Calculations on calcite-type indium orthoborate with r2SCAN yield a modulus of rigidity (G) of 77 GPa and a Young's modulus E of 202 GPa.

With r2SCAN, we obtain for CaSc2Se3 in P-3m1 a formation energy from the elements of -1.97 eV per atom.